Compound, Case, Functional, Remark, Segregation energy from the same sort of site in bulk CuAl2 (negative if bound) (most stable site) [eV]
Si substituting for Al at the (211) twin boundary in θ-CuAl2, 1.36 solute atoms per nm², RPBE, not checked against measurements; may include another fault beside the boundary, -0.08